DFT results

When P on Si's site next to P on Si's site in alpha-quartz SiO2 (P3221) (charge +1, spin 1/2, about C1 symmetry, nucleus: P with 4 O at 1.56 to 1.93 Å, part of the defect and with the most spin) is calculated with DD-PBE0 on HSE06 geometries (remark: this charge is never the stable one; the isotropic part lacks core polarization), the isotropic ³¹P hyperfine coupling a is 3772 MHz and the axial ³¹P hyperfine coupling b (A∥ = a + 2b) is 166 MHz.
When a substitutional P impurity at the Al site in corundum (aluminum oxide) (charge -3, spin 1/2, about C1 symmetry, nucleus: P with 2 O at 1.87 to 1.94 Å, part of the defect and with the most spin) is calculated with PBEsol on HSE06 geometries (remark: this charge is never the stable one; the isotropic part lacks core polarization; in a test radical the isotropic part was over 25% off the all-electron value), the isotropic ³¹P hyperfine coupling a is 95.0 MHz and the axial ³¹P hyperfine coupling b (A∥ = a + 2b) is 243 MHz.
When a vacancy–P defect pair (Vac_Si–P_Si) in 4H-silicon carbide (4H polytype, charge -1, spin 1, on the hexagonal site of Si and the quasi-cubic site of Si, about Cs symmetry, nucleus: P with 4 C at 1.69 to 1.86 Å, part of the defect, 3.73 Å from the atom with the most spin) is calculated with DFT-HSE06 (remark: the isotropic part lacks core polarization), the isotropic ³¹P hyperfine coupling a is -1.50 MHz and the axial ³¹P hyperfine coupling b (A∥ = a + 2b) is 0.49 MHz.
We ran PBEsol on HSE06 geometries on a P–B defect pair (P_Si–B_Si) in β-silicon nitride (charge +1, spin 1/2, about C1 symmetry, nucleus: P with 4 N at 1.65 to 1.67 Å, part of the defect, 4.1 Å from the atom with the most spin) (remark: the isotropic part lacks core polarization; in a test radical the isotropic part was over 25% off the all-electron value) and found that its isotropic ³¹P hyperfine coupling a is -4.61 MHz and its axial ³¹P hyperfine coupling b (A∥ = a + 2b) is 0.23 MHz.
We ran DFT-HSE06 on a vacancy of Ga next to a vacancy of P in zinc-blende GaP (F-43m) (charge +2, spin 1, about Cs symmetry, nucleus: P with 3 Ga at 2.35 to 2.36 Å, with the most spin) (remark: the isotropic part lacks core polarization) and found that its isotropic ³¹P hyperfine coupling a is 233 MHz and its axial ³¹P hyperfine coupling b (A∥ = a + 2b) is 92.9 MHz.
We ran DD-PBE0 on HSE06 geometries on a substitutional P impurity at the Al site in aluminum nitride (charge +1, spin 1/2, about Cs symmetry, nucleus: P with 4 N at 1.75 to 1.84 Å, part of the defect and with the most spin) (remark: this charge is never the stable one; the isotropic part lacks core polarization) and found that its isotropic ³¹P hyperfine coupling a is 1036 MHz and its axial ³¹P hyperfine coupling b (A∥ = a + 2b) is 112 MHz.
When an In interstitial in indium(III) phosphide (charge +2, spin 1/2, about Td symmetry, nucleus: P with 4 In at 2.55 Å, 10.55 Å from the atom with the most spin, mean of 12 alike) is calculated with DFT-HSE06 (remark: the isotropic part lacks core polarization), the isotropic ³¹P hyperfine coupling a is 7.12 MHz and the axial ³¹P hyperfine coupling b (A∥ = a + 2b) is 0.88 MHz.
When a substitutional P impurity at the N site in gallium(III) nitride (charge +1, spin 1/2, about C1 symmetry, nucleus: P with 4 Ga at 2.23 to 2.29 Å, part of the defect and with the most spin) is calculated with PBEsol on HSE06 geometries (remark: the isotropic part lacks core polarization; in a test radical the isotropic part was over 25% off the all-electron value), the isotropic ³¹P hyperfine coupling a is 39.3 MHz and the axial ³¹P hyperfine coupling b (A∥ = a + 2b) is 84.5 MHz.